First-principles data

γ-MoC [P-6m2, hexagonal], under biaxial strain of -1% in the (0001) plane by AM05 → mean density of states in a window of roughly ±0.2 eV centred on EF 0.206 states/eV per atom, avg. Fermi velocity vF 5.754 10⁵ m/s, energy relative to the unstrained structure 5.479 meV atom⁻¹, avg. in-plane stress (+ = tension) -8.418 GPa
Ta-Nb-W-Cu compound Ta₂NbWCu₂ [Cmmm, orthorhombic], constrained to the Ta₂NbWRu₂ lattice by r²SCAN → mean density of states in a window of roughly ±0.2 eV centred on EF 0.600 states/eV per atom, ħω_p (directional average) 3.816 eV, directionally averaged resistivity–mean free path product 14.03 10⁻¹⁶ Ω m²
IrAgIn2 [Pmmm], on the lattice of IrRhIn2 by r²SCAN → mean density of states in a window of roughly ±0.2 eV centred on EF 0.307 states/eV per atom, avg. Fermi velocity vF 7.792 10⁵ m/s, ħω_p (directional average) 6.000 eV, directionally averaged resistivity–mean free path product 12.94 10⁻¹⁶ Ω m²
Ag-Zn-Al compound Ag₄Zn₂Al [I4/mmm, tetragonal] by HSE → mean density of states in a window of roughly ±0.2 eV centred on EF 0.288 states/eV per atom
A15 PtV₃ [Pm-3n, cubic], under biaxial strain of +2.4% in the (001) plane by r²SCAN → mean density of states in a window of roughly ±0.2 eV centred on EF 1.389 states/eV per atom, avg. in-plane stress (+ = tension) 10.42 GPa
Mn-Ga compound MnGa [P2₁3, cubic], external pressure of 15 GPa by r²SCAN → mean density of states in a window of roughly ±0.2 eV centred on EF 0.466 states/eV per atom, near-EF spin polarization -25.24 %, largest local spin magnetic moment μ_spin 3.099 μ_B
VWO₅ (vanadium tungsten oxide) [Amm2, orthorhombic] by optB88-vdW → mean density of states in a window of roughly ±0.2 eV centred on EF 0.345 states/eV per atom, near-EF spin polarization 79.95 %, largest local spin magnetic moment μ_spin 0.819 μ_B
CaPdP (calcium palladium phosphide) [P6₃/mmc, hexagonal] by MS-B86bl → mean density of states in a window of roughly ±0.2 eV centred on EF 0.550 states/eV per atom
HfZrRh6 [P4/mmm], on the lattice of HfNbRh6 by r²SCAN → mean density of states in a window of roughly ±0.2 eV centred on EF 0.754 states/eV per atom
TiZn₅Sb (titanium zinc antimonide) [P4/mmm, tetragonal] by HSE → mean density of states in a window of roughly ±0.2 eV centred on EF 0.442 states/eV per atom
Ru-Rh compound Ru₂Rh [P6₃/mmc, hexagonal] by GGA-PBEsol → mean density of states in a window of roughly ±0.2 eV centred on EF 0.966 states/eV per atom, ħω_p (directional average) 7.872 eV, unscreened plasma energy in the basal plane 8.039 eV, ωp ∥ c 7.528 eV, directionally averaged resistivity–mean free path product 4.814 10⁻¹⁶ Ω m², in-plane ρ0 × λ (⊥ c) 4.673 10⁻¹⁶ Ω m²
WHfS₂Te₂ [P3m1, trigonal] by DFT-LDA → mean density of states in a window of roughly ±0.2 eV centred on EF 0.324 states/eV per atom
Co₃AgC (cobalt silver carbide) [Pm-3m, cubic] by r²SCAN+SOC → mean density of states in a window of roughly ±0.2 eV centred on EF 0.389 states/eV per atom, largest local spin magnetic moment μ_spin 1.601 μ_B, magnitude of the largest atomic orbital magnetic moment 0.089 μ_B
Hf₂CS [R-3m, rhombohedral] by WC → mean density of states in a window of roughly ±0.2 eV centred on EF 0.321 states/eV per atom, avg. Fermi velocity vF 4.211 10⁵ m/s
Mo-Ir-Pt compound Mo₄Ir₃Pt [Cmm2, orthorhombic] by DFT-LDA → mean density of states in a window of roughly ±0.2 eV centred on EF 0.567 states/eV per atom
ZrAs [R3m] by LAK → mean density of states in a window of roughly ±0.2 eV centred on EF 0.247 states/eV per atom, avg. Fermi velocity vF 3.222 10⁵ m/s
NbHf₂C₂N [I4mm, tetragonal] by GGA-PBEsol → mean density of states in a window of roughly ±0.2 eV centred on EF 0.287 states/eV per atom, Hill-averaged shear modulus GH 198.3 GPa, polycrystalline Young's modulus (Hill) 481.5 GPa, C11 546.2 GPa, C12 207.9 GPa, C13 107.1 GPa
Nb-Mo-Rh compound Nb₆MoRh [Cmmm, orthorhombic] by LDA (VWN) → mean density of states in a window of roughly ±0.2 eV centred on EF 0.629 states/eV per atom
TaZr₂CN [C2, monoclinic] by r²SCAN → mean density of states in a window of roughly ±0.2 eV centred on EF 0.320 states/eV per atom
TeO₂ [Aea2, orthorhombic] by SCAN+rVV10 → mean density of states in a window of roughly ±0.2 eV centred on EF 0.040 states/eV per atom
Y-Sc-Ag compound YScAg₂ [P4/mmm, tetragonal] by HSEsol → mean density of states in a window of roughly ±0.2 eV centred on EF 0.553 states/eV per atom, avg. Fermi velocity vF 5.767 10⁵ m/s
Pd-Au-Zn compound Pd₃AuZn₄ [P4/mmm, tetragonal] by r²SCAN → mean density of states in a window of roughly ±0.2 eV centred on EF 0.241 states/eV per atom
Al-Ni compound AlNi [R-3m, rhombohedral] by r²SCAN+rVV10 → mean density of states in a window of roughly ±0.2 eV centred on EF 0.389 states/eV per atom, avg. Fermi velocity vF 6.460 10⁵ m/s
Zn4GaGe [Pmmm] by HSE → mean density of states in a window of roughly ±0.2 eV centred on EF 0.275 states/eV per atom